DFT results

## Y2IrNi3 (space group No. 166)
HISS+SOC results
density of states within about 0.2 eV of the Fermi energy: 0.571 states/eV per atom

## CdMoN2 (space group No. 186), in the unit cell of ZnMoN2
MS1 results
density of states within about 0.2 eV of the Fermi energy: 0.059 states/eV per atom

## Ti2NbFe2Pd (space group I4/mmm)
r²SCAN results
average volume per atom: 14.0 A^3/atom

## ZrNiSi (space group Imma)
HSE06 results
Debye temperature derived from elastic moduli: 537.4 K